Simulation summary

PuH3 (space group P63/mmc, #194) | LDA (VWN) (remark: not the ground state) | near-Fermi-level density of states (DOS, window half-width ≈ 0.4 eV): 1.431 states/eV per atom | spin polarisation in the vicinity of the Fermi level: 96.46 % | largest local spin magnetic moment μ_spin: 4.636 μ_B
InGa2Al3P6(100) surface (space group C2, #5), 11.7-Å-thick slab | HSE06 | VBM depth below vacuum: 6.07 eV
Ag5Cu4 (space group Fmm2, #42) | EAM (force field) | lowest zone-centre optic mode frequency (negative when imaginary): 78.62 cm⁻¹
HgZn3Se3Te (space group P3m1, #156), substitutional Bi on the Te site (Bi(Te)), site fraction 1/4 | r²SCAN+rVV10 | substitution energy: 0.92 eV
Co3Ag2Al(100) surface (space group C2/m, #12), 8.1-Å-thick slab | SOGGA | total magnetic moment per atom: 0.78 μB/atom
BaCeN2(11-20) surface (space group P63/mmc, #194), 7.3-Å-thick slab | HSE06 | E_vac − E_CBM: 1.00 eV
SrSbO2Cl (space group Cmcm, #63) | LDA (remark: doubtful) | directional harmonic mean hole mass ⟨1/mh*⟩⁻¹: 2.474 m_0
NbCoAl (space group Pnma), (010) surface, 7.7 Å film | r²SCAN | mean NN distance: 2.404 Å | extent of the slab's atomic coordinates along the surface normal: 6.014 Å | minimum interatomic distance: 2.368 Å
Pt3Si(110) surface (space group C2/m, #12), 4.5-Å-thick slab | GGA-PBEsol | surface energy γ: 1.64 J/m^2
Sr2PdSn3 (space group Fmmm, #69), substitutional Li on the Pd site (Li(Pd)), site fraction 1/4 | LDA | near-Fermi-level density of states (DOS, window half-width ≈ 0.4 eV): 0.419 states/eV per atom
IrPtSn4 (space group P4/mmm, #123), substitutional Ni on the Ir site (Ni(Ir)), site fraction 1/4 | GGA-PBEsol | substitution energy: 0.54 eV
Pt3Te8 (space group R-3), (0001) surface, 7.2 Å film | MACE-MPA-0 (machine-learned potential) | surface energy γ: 0.32 J/m^2
Rh2AgSn2, slab cut parallel to the (100) plane, film thickness ~11 Å, plane indexed on the ordered lattice, Ir replacing the outermost Rh atoms | HSE06 | calculated VBM–CBM gap: 0.00 eV
Zr10MnSb5 (space group C2, #5), neutral vacant Zr site (Va(Zr)) (15-fold site), 32-site supercell | r²SCAN | mean radial displacement of the defect's first coordination shell (positive outward): 0.002 Å | maximum change in position of a host atom: 0.108 Å
W2S3Te (space group P2/m, #10), ultrathin sheet, 1L | LDA (remark: doubtful) | E_vac − E_CBM: 3.53 eV
LaY2In3Te6 (space group C2/m, #12), substitutional Bi on the Te site (Bi(Te)) (site 2 of 2), site fraction 1/18 | HSE06 | calculated maximum bandgap in the neighbourhood of the Fermi energy: 0.293 eV | calculated energy gap between occupied and unoccupied states: 0.000 eV
Na4PtO4 (space group I4/m, #87) | LDA (remark: doubtful: it includes the strain energy of another functional's geometry) | ΔEf: -1.42 eV per atom
MoReS3Se (space group P2/m, #10), ultrathin sheet, number of layers: 2 | rVV10 | near-Fermi-level density of states (DOS, window half-width ≈ 0.2 eV): 0.526 states/eV per atom
TiNi5Cu2 (space group I4/mmm, #139) | EAM (force field) | mean atomic volume: 11.7 Å3/atom
Sc4AuGa3(110) surface (space group P4/mmm, #123), 7.1-Å-thick slab | r²SCAN | surface energy γ: 1.24 J/m^2
ScOsGe(10-10) surface (space group P-62m, #189), 12.0-Å-thick slab | r²SCAN (remark: doubtful: the k-mesh, or the interpolation on it, may be too coarse) | work function φ: 4.13 eV
FeRh4Si2(10-11) surface (space group R-3m, #166), 10.4-Å-thick slab | HSE06 | near-Fermi-level density of states (DOS, window half-width ≈ 0.2 eV): 0.275 states/eV per atom | spin polarisation in the vicinity of the Fermi level: -16.61 % | largest local spin magnetic moment μ_spin: 3.574 μ_B
Cd2Zn2S3Se (space group R3m, #160), substitutional Sb on the Cd site (Sb(Cd)) (site 1 of 2), site fraction 1/8 | r²SCAN+rVV10 (remark: doubtful: the cell's symmetry or starting geometry may have kept it from a lower structure) | calculated maximum bandgap in the neighbourhood of the Fermi energy: 1.280 eV | calculated energy gap between occupied and unoccupied states: 0.000 eV
Mo5Se8Te2, neutral Te-on-Se antisite (site 4 of 8) in a sheet, 30-atom cell | LDA (remark: doubtful) | VBM depth below vacuum: 5.27 eV
Mg4AuSn (space group R-3m, #166), substitutional Mn on the Mg site (Mn(Mg)) (10-fold site), site fraction 1/16 | r²SCAN+rVV10 (remark: doubtful) | total magnetization of the cell: 3.678 μ_B
BaIrO3(10-10) surface (space group P63mc, #186), 4.9-Å-thick slab | HSEsol | calculated VBM–CBM gap: 0.00 eV; vs measured: bulk BaIrO3 (9R, C2/m): optical gap = 0.15 eV (single crystal, approximate, gap opening below the 180 K magnetic transition)
Mg3Y3IrPt2(10-10) surface (space group P-62m, #189), 12.6-Å-thick slab | r²SCAN+D3(BJ) | near-Fermi-level density of states (DOS, window half-width ≈ 0.2 eV): 0.629 states/eV per atom
BaPdP (space group P-6m2, #187) | GGA-PBEsol | K0: 77 GPa
AgAl4 (space group I4/mmm, #139), substitutional Li on the Ag site (Li(Ag)), site fraction 1/5 | r²SCAN | substitution energy: -0.56 eV
InRhO3(100) surface (space group Pnma, #62), 10.8-Å-thick slab | HISS | E_vac − E_CBM: 3.98 eV
Mg3Sc4Hf (space group P4/mmm, #123) | PET-MAD-S 1.6 (machine-learned potential) | elastic stiffness c44: 47.43 GPa | Poisson's ratio (Voigt–Reuss–Hill average): 0.301 | longitudinal wave velocity of the polycrystalline aggregate: 4.716 km s⁻¹ | vt (polycrystal): 2.518 km s⁻¹ | Debye temperature ΘD from the average sound velocity: 291.9 K
AuSn(100) surface (space group Pnma, #62), 8.7-Å-thick slab | TM | work function φ: 4.34 eV